Crystal	Space group	System	Functional	Remark	Work function [eV]
SrAuIn	Pnma	(100) surface, 11.5 Å film	r²SCAN	-	3.80
Zr2InN	R-3m	(11-20) surface, 4.9 Å film	HSE12s	-	3.50
La2PtAs	Cmcm	(001) surface, 8.7 Å film	GGA-PBEsol	-	3.06
ordered In0.5Ga0.5Bi	C2/m	(110) surface, 8.5 Å film	GGA-PBEsol	-	4.06
Ti2Sn	I4/mmm	(001) surface, 4.5 Å film	r²SCAN	-	3.35
Co3PdNi2	P4/mmm	(110) surface, 5.3 Å film	HSE	doubtful: the cells may be in different spin or electronic states, so their differences needn't come from the stated change	4.24
NbNi2	I4/mmm	(001) surface, 3.9 Å film	HSEsol	-	5.12
SrMgZn	-	(001)-oriented slab, about 8 Å thick (on the ordered crystal's own axes)	GGA-PBEsol	-	2.36
Ti2Mo3	R-3m	(11-20) surface, 13.2 Å film	DFT-LDA	-	4.97
ZrRuSb	F-43m	(110) surface, 6.6 Å film	r²SCAN+SOC	-	3.85
LaScPt2Ge2	P-3m1	(10-10) surface, 3.8 Å film	vdW-DF-C09	-	4.42
MoVS3Se	-	I-for-S substitution (I_S) (site 2 of 3) in a sheet, 16.7% I	r²SCAN	doubtful	5.94
Ti5Co	P63/mmc	(10-10) surface, 14.1 Å film	HSE	-	3.70
SrN	C2/m	(110) surface, 9.0 Å film	DFT-LDA	-	2.43
MgYTl	-	(10-10)-oriented slab, about 13 Å thick, with In for the outermost Tl	r²SCAN+rVV10	-	3.55
Ti2NbSi6	C222	(001) surface, 13.1 Å film	DFT-LDA	-	4.06
MgYAl	-	(10-10)-oriented slab, about 9 Å thick, with Sc for the outermost Y	mBEEF	-	4.03
TaCo2NiSi5	P3m1	(11-20) surface, 5.7 Å film	GGA-PBEsol	-	4.77
Co2Ge	-	(100)-oriented slab, about 7 Å thick, with Ir for the outermost Co	GGA-PBEsol	-	4.84
YPd2Zn4	P42/mnm	(100) surface, 7.3 Å film	HSE	-	3.98
TaMo2Se6	Cm	two-dimensional crystal, 2 layers	optB88-vdW	-	5.57
Zr2TaFe	-	(110)-oriented slab, about 9 Å thick	BLYP	doubtful	2.93
TiSn4Se10	C2/m	sheet, 1 layer	rVV10	-	5.90
Sc4CoCu3	P4/mmm	(110) surface, 4.5 Å film	HSE	-	3.49